Within HSE06 ΔSCF on r2SCAN+rVV10 geometries, a surface Zr atom (bonded to 8 O; 4.6 Å below the adsorbate-free surface's top heavy atom; one of 2 alike) beside reacted F2 (split into 2 × F (on Zr)) on bare (-111) surface of monoclinic ZrO2 (adsorbed at a surface density of 0.75 × 10¹⁴ per cm²) (remark: its lab check passed, but had no case like this; other products may be lower; less sure for a transition metal in a compound) is found to have a Zr 3d5/2 core-level shift with respect to the substrate line of -0.09 eV.